Computed values

1. CaLaNi2Pb2 [P-3m1]: MACE-MPA-0 (machine-learned potential) incompressibility 62 GPa
2. In₃CuNiPdY₃ [P6̄]: SevenNet-0 (machine-learned potential) incompressibility 81 GPa
3. ZrCuAl [Imma]: HISS incompressibility 124 GPa
4. ZnRu₂Nb [Fm3̄m]: DFT (PBEsol) incompressibility 242 GPa